First-principles data

SrHOCl (space group P63mc), +0.75% biaxial strain in the (11-20) plane
functional: PBEsol
E_strained − E_unstrained: 0.298 meV per atom
average in-plane normal stress (+ tensile, − compressive): 0.491 GPa